compound; space group; case; method; remark; result
Cs2KCuF6 double perovskite; -; -; r2SCAN and HSE06; -; total (electronic + ionic) dielectric constant 6
NH4TiOF3; Pma2; -; r2SCAN and r2SCAN+rVV10; has imaginary modes; "electronic dielectric constant 3.18; n 1.78; double refraction 0.454; normal-incidence reflectance below the band gap 0.079; electronic dipole polarizability 8.86 Å³ per formula unit; highest polar LO phonon frequency 3450 cm-1"
nickel cobalt chromium sulfide NiCoCr4S8; F-43m; -; r2SCAN+U; without LO-TO splitting; maximum zone-center phonon frequency (no LO-TO splitting) 383 cm-1
calcium aluminum oxide CaAl4O7; C2/c; conduction-band electrons; r2SCAN+SOC; -; "900 K Seebeck coefficient when doped to 1e+18 carriers per cubic centimeter -536 μV K⁻¹; 900 K Seebeck coefficient when doped to 1e+19 carriers per cubic centimeter -340 μV K⁻¹; 900 K Seebeck coefficient when doped to 1e+20 carriers per cubic centimeter -158 μV K⁻¹"